First-principles data

AM05 predicts that Ru5Rh (P-3m1) has a near-Fermi-level density of states (DOS, window half-width ≈ 0.4 eV) of 0.889 states/eV per atom. rev-vdW-DF2 gives PtPdTeSe3 (Pc) (+2% biaxial strain in the (001) plane) a near-Fermi-level density of states (DOS, window half-width ≈ 0.4 eV) of 0.258 states/eV per atom, an E_strain of 5.802 meV/atom and a mean biaxial stress (tension positive) of 2.012 GPa. PW91 predicts that Hf2WTiO8 (Pm) (-2.4% biaxial strain in the (001) plane) has a near-Fermi-level density of states (DOS, window half-width ≈ 0.4 eV) of 0.337 states/eV per atom, a spin polarisation in the vicinity of the Fermi level of 17.01 % and a maximum spin magnetic moment on a single atom of 0.209 Bohr magnetons. PBEsol gives Chevrel phase Mo6CaS8 (remark: doubtful) a near-Fermi-level density of states (DOS, window half-width ≈ 0.4 eV) of 0.455 states/eV per atom.